Simulation summary

hexagonal MoTe₂(0001) covered by rhombohedral IrF₃(0001) | r2SCAN+rVV10 with HSE06 band edges | valence band offset ΔEv (positive if lower in MoTe₂) -0.378 eV | conduction band offset ΔEc (positive if lower in MoTe₂) 1.64 eV
F-43m CdS(110) on Cm ScAl3N4(010) [wurtzite (11-20)] | r2SCAN+rVV10 | work of separation 1.00 J/m² | shortest distance across the interface 2.20 Å | interface dipole 1.03 eV
Pm-3m BaMoO3(110) on Cc BiScO3(010) | r2SCAN+rVV10 | shortest distance across the interface 1.99 Å
olivine-type BeAl₂O₄(101) grown on hexagonal ZnO(112̄0) | r2SCAN+rVV10 | work of separation 1.60 J/m² | shortest distance across the interface 1.51 Å | interface dipole -0.611 eV
LaSi₂/InAlP₂(001) | r2SCAN | specific interface energy γi -0.137 J/m²
tetragonal FePt(100) grown on orthorhombic perovskite GdGaO₃(100), coincidence cell 3 | r2SCAN+rVV10 (remark: this method failed a lab check: work of separation) | work of separation 1.83 J/m²
hexagonal MoTe₂(0001) grown on cubic ZnTe(100), coincidence cell 2 | r2SCAN+rVV10 | work of separation 0.286 J/m² | shortest distance across the interface 2.93 Å | interface dipole -0.533 eV
face-centered cubic Au(111) grown on tetragonal Ag₂BaGeS₄(100), coincidence cell 2 | r2SCAN+rVV10 (remark: this method failed a lab check: work of separation) | work of separation 0.948 J/m²
face-centered cubic Al(111) grown on fcc Cu(111), coincidence cell 2 | r2SCAN+rVV10 | work of separation 3.01 J/m² | shortest distance across the interface 2.36 Å | contact potential difference -0.717 eV
CaAuIn (space group Pnma, #62), (101)-oriented surface | r2SCAN | vacuum work function 3.04 eV
Pm-3m TmIn3(110) on P4/nmm CaHBr(001) | r2SCAN+rVV10 (remark: this method failed a lab check: work of separation) | work of separation 0.383 J/m²
Ag on CdS(10-10) | r2SCAN | specific interface energy γi 0.719 J/m²
Nb₃AlC₂ (space group P6₃/mmc, #194) | r2SCAN | shear modulus μ 149 GPa | Young modulus 362 GPa
interface between Re(0001) and rhombohedral perovskite-type LaAlO₃(112̄0) | r2SCAN+rVV10 (remark: this method failed a lab check: a work of adhesion's change between two substrates) | work of separation 1.48 J/m² | Wad (capped at 2γ_metal) 1.48 J/m² | wetting angle θ 122 degrees
hexagonal close-packed Lu(0001) grown on cubic TiN(100) | r2SCAN+rVV10 | work of separation 2.62 J/m² | shortest distance across the interface 2.28 Å | contact potential difference 0.718 eV
MgZnSe₂ (space group I4̄2d, #122) | HSE06 with spin-orbit coupling where it matters, over all directions | CBM effective mass 0.18 m₀
P63/mmc NbSe2(0001) on R-3 Te4O9(0001) | r2SCAN+rVV10 with HSE06 band edges (remark: this method failed a lab check: a barrier's change between two metals on one substrate) | electron Schottky barrier 1.95 eV | hole Schottky barrier 1.67 eV
tetragonal SrGa₄(101) grown on rhombohedral MoS₂(0001) | r2SCAN+rVV10 (remark: this method failed a lab check: work of separation) | work of separation 0.870 J/m²
Fm-3m KBr(110) on Imma Zn2SnO4(001) [spinel (100)] | r2SCAN+rVV10 | work of separation 0.509 J/m² | shortest distance across the interface 2.43 Å | interface dipole -1.37 eV
ZrTe (space group P-6m2) | r2SCAN | shear modulus μ 59 GPa | Young modulus 147 GPa
GaN covered by a-Ta₀.₈Al₀.₂O₂.₃ | r2SCAN (remark: a learned potential made the glass) | density of the dielectric 6.38 g/cm3 | gate dielectric optical permittivity ε_opt 3.74
Pm-3m SrZrO3(110) on F-43m GaAs(110) | r2SCAN+rVV10 with HSE06 band edges | valence band offset ΔEv (positive if lower in GaAs) -3.16 eV | conduction band offset ΔEc (positive if lower in GaAs) 0.384 eV
Fd-3m MgRh2O4(110) on F-43m ZnTe(110) | r2SCAN+rVV10 | work of separation 1.57 J/m² | shortest distance across the interface 1.95 Å | interface dipole -0.262 eV
face-centered cubic Pd(110) grown on trigonal SrMg₂As₂(0001) | r2SCAN+rVV10 (remark: this method failed a lab check: work of separation) | work of separation 2.76 J/m²